Computed values

| crystal | system | method | remark | eQV_zz/h at the ⁷⁵As nucleus [MHz] | atomic spin population (Voronoi partitioning) [electrons] |
|---|---|---|---|---|---|
| GaAs | Au at the Ga position (AuGa), charge +1, spin 3/2, about C3v symmetry, nucleus: As with 4 Ga at 2.45 to 2.46 Å, 6.19 Å from the atom with the most spin, mean of 6 alike | PBEsol on HSE06 geometries | the ground state is unsure; not a gapped ground state in this method | 6.31 | 0.040 |